Computed values

r2SCAN meta-GGA run on copper (Cu) (space group Fm-3m, No. 225), ordered alloy with Bi on 1 of 16 Cu sites, neutral Cu15Bi cell of space group Im-3m, uniaxial tension along [110], other stress components relaxed finished: distance between the Cu-Cu neighbours that the load stretches most (at 7.5% tensile strain) = 2.753 Å, distance between the Cu-Cu neighbours that the load stretches most (at 8.1% tensile strain) = 2.778 Å, distance between the Cu-Cu neighbours that the load stretches most (at 8.8% tensile strain) = 2.801 Å, distance between the Cu-Cu neighbours that the load stretches most (at 10% tensile strain) = 2.850 Å